First-principles data

| compound | space group | functional | perceptual lightness L* | a* coordinate in CIELAB color space | b* value | C*_ab |
|---|---|---|---|---|---|---|
| Mn2CoNi2PtAl2 | No. 115 | r2SCAN | 74 | -4 | 7 | 8 |